DFT results

- +0.9% strained MOF Ni(pyz)2ZrF$_6$: r2SCAN-D4 xenon binding strength 32.6 kJ mol⁻¹